Computed values

Migration of the Sn interstitial in hexagonal titanium diboride (P6/mmm) was studied in optB86b-vdW on r2SCAN geometries (remark: not checked against measurements; may not be converged with the cell's size; a lower path may be missing), where its highest saddle-point energy along the Sn diffusion path relative to bulk Sn equals 17.11 eV. The band of the N-C stretch of CH3 bonded to N (mixed with the C-C stretch of CH3 bonded to C; N-C stretch of CH2 bonded to C and N; 2 modes per cell) at the reacting site after the step N-H* + Hf(NEtMe)4 → N-Hf(NEtMe)3* + HNEtMe on fully passivated Si(100)-2×1 with one NH2 on each dimer atom along one side of the row and one H on each along the other (cell covering 1.2 square nanometres) was studied in DFT-PBEsol (remark: the product may have lower forms), where its avg. bond length (stretching bonds) equals 1.445 Å. Within r2SCAN on HSE06 geometries, the Y_Al–Mg_Al pair in corundum (alumina) (charge +2, spin 3/2, about C1 symmetry, nucleus: O with 4 Al at 1.88 to 2.06 Å, 2.43 Å from the atom with the most spin) is found to have a C_Q(¹⁷O) of -1.79 MHz and a spin-up minus spin-down electron count in the atom's Voronoi cell of 0.204 electrons. Al on Ga's site next to Ca on Ga's site in wurtzite GaN (P63mc) (charge 0, spin 1/2, about C1 symmetry, nucleus: N with 4 Ga at 1.92 to 1.96 Å, 2.89 Å from the atom with the most spin) was studied in DFT-HSE06, where its PAW-sphere p spin population of the atom equals 0.045 electrons. A Ga atom (bonded to 4 O; 3.52 Å from the defect) at interstitial H (charge +1; as a hydroxyl; nearest metals Ga at 2.4 Å, Zn at 2.5 Å, In at 2.9 Å, Zn at 3.0 Å and Ga at 3.3 Å) in a-InGaZnO4 obtained at a quenching rate of 3 K ps⁻¹ was studied in DFT-r2SCAN (remark: not checked against measurements; a learned potential made the glass; without the cell's charged background, about 0.2 eV higher per unit of positive charge; with the core hole its sign may differ), where its initial-state chemical shift of the Ga 1s binding energy from its mean in the defect-free film equals -0.16 eV and its Ga 1s binding energy shift in the initial-state approximation, relative to the same atom without the defect equals -0.01 eV. N out-diffusion at the Al/Ni-terminated NiAl(110) surface (4 N* per cell, areal density 5.7 nm⁻², weakest-binding N emerging from its minimum-energy site ≤ 2.15 Å deep to its minimum-energy surface site, other N* staying adsorbed) was studied in r2SCAN+rVV10 on rescaled rev-vdW-DF2 geometries (remark: not checked against measurements), where its overall barrier height excluding zero-point energy equals 0.97 eV. Within LDA on r2SCAN+rVV10 geometries, a short-circuited Ru(0001)/wurtzite AlN(0001)/Ru(0001) capacitor (8 cation planes thick, hcp Ru strained to fit the film, abrupt single-domain model, with 1/3 N removed for each outermost cation at its top interface) (remark: not checked against measurements; a band edge may be pinned at the Fermi level; such voltages were far off in lab checks, mostly with the wrong sign) is found to have an internal bias voltage at zero displacement field (top minus bottom electron barrier height) of -1.58 V. the gas-phase dissociative ionization e⁻ + ZrF2(NMe2)2 → ZrF2(NMe2) + NMe2⁺ (rearranged) + 2 e⁻ was studied in PBE0-D3(BJ)//ωB97X-D3(BJ) (remark: not checked against measurements), where its thermochemical threshold E_th(0 K) equals 9.51 eV. Within rev-vdW-DF2, SiH3CH3 adsorbed on Si-terminated TaSi2(10-12) precovered with 15.7 F per nm² (1.53 nm² cell) (remark: the surface itself rearranges; the layer rearranges into a lower form than its reference; the layer has a lower arrangement that the search missed; the search may have missed a lower arrangement of the layer; may include a further rebuilding of the surface) is found to have a net atoms-in-molecules (AIM) charge of the adsorbate of 0.19 e, a Δφ on adsorption of -0.46 eV and a highest harmonic vibrational frequency of the adsorbate of 3078 cm⁻¹. The Ta_Hf–Sr_Hf pair in ordered Hf0.5Zr0.5O2 (Pc) (polar orthorhombic phase, Hf and Zr in alternate (001) planes, charge 0, spin 1/2, about C1 symmetry, nucleus: O with 1 O at 2.08 Å, 2 Zr at 2.20 to 2.33 Å and 2 Hf at 2.21 to 2.24 Å, 2.08 Å from the atom with the most spin) was studied in r2SCAN on HSE06 geometries (remark: this charge is never the stable one), where its C_Q(¹⁷O) equals -5.29 MHz and its spin-up minus spin-down electron count in the atom's Voronoi cell equals 0.355 electrons. Au on Ga's site at the Ga core of the perfect 60° dislocation in GaAs (F-43m) (Burgers vector 1/2⟨110⟩, line along ⟨110⟩, glide plane (111), core structure: glide set, with a 5/7 ring and a single period, one defect per 16.0 Å of line) was studied in DFT-r2SCAN (remark: this method missed its lab check in Si; includes the potential of a charged line, which depends on the cell), where its E_b to the dislocation (E_b > 0 attractive), E_F at midgap, q_core = -2, q_bulk = -1 equals 1.56 eV, its dislocation binding energy of the defect with charge -1, positive if attractive equals 1.41 eV and its dislocation binding energy of the defect with charge -2, positive if attractive equals 1.65 eV. Within rev-vdW-DF2, interstitial rhenium within the layer of free-standing single-layer 2H-MoS2 (remark: the same atoms are lower as another defect; such values missed their lab check) is found to have an ε(1+/0) − E_v of 0.69 eV, an E_c − ε(1+/0) of 1.04 eV, a charge-state transition energy E(+1/0) on the absolute vacuum scale of -5.47 eV, an ε(0/1−) − E_v of 1.74 eV, an E_c − ε(0/1−) of -0.02 eV and a charge-state transition energy E(0/-1) on the absolute vacuum scale of -4.42 eV.